DFT results

CCSD(T)//ωB97X-D3(BJ) predicts that the gas-phase reaction e + SnH$_{2}$(C$_{2}$H$_{4}$) → C$_{2}$H$_{4}$⁺ + SnH$_{2}$ + 2e (remark: not checked against measurements) has a thermochemical onset at 0 K of 10.97 eV.
ωB97M-V//ωB97X-D3(BJ) predicts that the gas-phase dissociative ionization e⁻ + InBr3(NHMe2) → InBr2(NHMe2) + Br⁺ + 2 e⁻ (remark: not checked against measurements) has a thermochemical onset at 0 K of 15.19 eV.
B2GP-PLYP-D3(BJ)//ωB97X-D3(BJ) predicts that O⁺ fragment ion production via e⁻ + ReOF$_{4}$ → ReF$_{4}$ + O⁺ + 2e⁻ in the gas phase (remark: not checked against measurements) has a thermochemical onset at 0 K of 20.16 eV.
CCSD(T)//ωB97X-D3(BJ) gives the gas-phase dissociative electron attachment e⁻ + CH3C≡CH → CH2C≡CH + H⁻ (parent molecule: propyne) (remark: not checked against measurements) a thermochemical onset at 0 K of 3.17 eV.
B2GP-PLYP-D3(BJ)//ωB97X-D3(BJ) gives the gas-phase dissociative ionization e⁻ + GeMe2(OMe)2 → GeMe(OMe)2⁺ + CH3 + 2 e⁻ (remark: not checked against measurements) a thermochemical onset at 0 K of 9.92 eV.
B2GP-PLYP-D3(BJ)//ωB97X-D3(BJ) gives the reaction MnCl(CO)$_{4}$(g) + e⁻ → MnCl(CO)$_{3}$⁻(g) + CO⁺(g) + e⁻ (remark: not checked against measurements; the double hybrid and the other functionals disagree; spin-contaminated) a thermochemical onset at 0 K of 13.86 eV.
r²SCAN-D4//ωB97X-D3(BJ) gives the gas-phase dissociative electron attachment e⁻ + Ir(iPr-amd)(CO) → Ir(iPr-amd)⁻ (rearranged) + CO (iPr-amd: N,N'-diisopropylacetamidinato) (remark: not checked against measurements; includes a large, rough spin-orbit shift; a ground state's spin is unsure) a thermochemical onset at 0 K of 2.75 eV.
r²SCAN-D4//ωB97X-D3(BJ) gives the gas-phase dissociative ionization e⁻ + Si(OMe)2(OtBu) → Si(OMe)(OtBu)⁺ + OCH3 + 2 e⁻ (remark: not checked against measurements) a thermochemical onset at 0 K of 10.82 eV.
B2GP-PLYP-D3(BJ)//ωB97X-D3(BJ) gives the gas-phase dissociative ionization e⁻ + GeHMeCl2 → GeMeCl2⁺ + H + 2 e⁻ (remark: not checked against measurements) a thermochemical onset at 0 K of 10.98 eV.
B2GP-PLYP-D3(BJ)//ωB97X-D3(BJ) predicts that the gas-phase dissociative electron attachment e⁻ + OsO2 → OsO⁻ + O (remark: not checked against measurements) has a thermochemical onset at 0 K of 4.63 eV.
CCSD(T)//ωB97X-D3(BJ) gives Cl⁺ fragment ion production via e⁻ + Te(CF$_{3}$)Cl → Te(CF$_{3}$) + Cl⁺ + 2e⁻ in the gas phase (remark: not checked against measurements) a thermochemical onset at 0 K of 15.43 eV.
ωB97M-V//ωB97X-D3(BJ) gives the gas-phase dissociative ionization e⁻ + RhOBr → RhO + Br⁺ + 2 e⁻ (remark: not checked against measurements) a thermochemical onset at 0 K of 14.35 eV.